[HSE06] tetragonal VPd2Au (P4/mmm): mean atomic volume = 15.0 A^3/atom
[r²SCAN+rVV10] rhombohedral Ge2LaNbO6 (R3) (remark: doubtful): conduction-band effective mass = 2.93 m_0
[CAM-B3LYP] trigonal Ga4P2AsSb (P3m1), uniaxial [1-100] strain of +2%: strain-induced change in total energy = 4.066 meV atom⁻¹, uniaxial stress (+ tensile, − compressive) = 2.833 GPa
[HISS] A-gadolinium sesquioxide, (10-10) in-plane biaxial strain of -3.6%: calculated band gap = 5.96 eV [experimental value: unstrained Gd2O3 (Ia-3): band gap = 5.5 eV]